Calculated properties

| Compound | Symmetry | Functional | Mean atomic volume [A^3/atom] |
|---|---|---|---|
| cesium thallium lead bromide (CsTlPbBr6) | F-43m | r²SCAN | 35.6 |